With r2SCAN meta-GGA, we obtain for NaSbS2 (sodium metathioantimonite) in C2/m, No. 12 a CBM effective mass of 0.26 m_0. With PBEsol+D3, we obtain for ordered In0.4Ga0.2Al0.4Sb in I-4m2, No. 119 a CBM effective mass of 0.03 m_0. Calculations on As2BaCdSr in Cmc2_1, No. 36 with TM yield a CBM effective mass of 0.13 m_0. With DFT-LDA, we obtain for ordered Cd0.5Mg0.25Zn0.25O in P1, No. 1 a CBM effective mass of 0.13 m_0. Calculations on Mg4SnGeO8 in F-43m with r2SCAN meta-GGA yield a CBM effective mass of 0.33 m_0. Calculations on an atomically thin sheet of At3Sb in R-3, No. 148 (1 layer thick) with v2-sregTM yield a CBM effective mass of 0.25 m_0. With GGA-PBEsol, we obtain for Au2HgO4 in I4_1/a, No. 88 a CBM effective mass of 0.35 m_0. Calculations on NO3SbSr2 in Cmcm, No. 63 with DFT-LDA yield a CBM effective mass of 0.35 m_0. Calculations on Ag3CuNb4O12 in P1, No. 1 with SG4 yield a CBM effective mass of 0.66 m_0. With DFT-LDA, we obtain for Hg3PbSe4 in I-42m, No. 121 a CBM effective mass of 0.22 m_0. Calculations on Bi8O3S9 in P1, No. 1 with r2SCAN meta-GGA yield a CBM effective mass of 0.50 m_0. Calculations on CdF4Ni in Cmmm, No. 65 with HSE06 hybrid DFT yield a CBM effective mass of 0.49 m_0. With HSE06+D3, we obtain for a sheet of CdI2-type CaI2 in P-3m1 (4 layers) a CBM effective mass of 0.57 m_0. Calculations on AgLaO8SSe in P3m1, No. 156 with GGA-PBEsol yield a CBM effective mass of 0.62 m_0. Calculations on NaBaSrO6At in F-43m with mTASK yield a CBM effective mass of 0.65 m_0. With revTPSS, we obtain for Ba2O9Si3Sr in R-3m, No. 166 a CBM effective mass of 0.41 m_0. Calculations on an atomically thin sheet of ClSbSe in R-3m, No. 166 (3-layer-thick film) with rVV10 yield a CBM effective mass of 0.19 m_0. Calculations on ordered Cs1.5Rb0.25K0.25AuP in Cm, No. 8 with GGA-PBEsol yield a CBM effective mass of 0.38 m_0. With HSEsol, we obtain for HfSn2S3Se3 in R3 a CBM effective mass of 0.46 m_0. Calculations on CoCs2FSSe in P3m1, No. 156 with HSE06 hybrid DFT (remark: doubtful: a label or description may not fit the structure that was computed) yield a CBM effective mass of 0.75 m_0. With r²SCAN+rVV10, we obtain for Ni2V2O7 (nickel(II) pyrovanadate) in C2/c, No. 15 (remark: not the ground state) a CBM effective mass of 2.06 m_0. Calculations on an atomically thin sheet of Ga3In3S2Te4 in Cm, No. 8 (3-layer-thick film) with r²SCAN+D3(BJ) yield a CBM effective mass of 0.31 m_0. With r²SCAN-L, we obtain for InPS2Se2 in C2, No. 5 a CBM effective mass of 0.90 m_0. With HSE06+D3, we obtain for an atomically thin sheet of AlPSSi in P3m1, No. 156 (1 layer thick) a CBM effective mass of 0.79 m_0.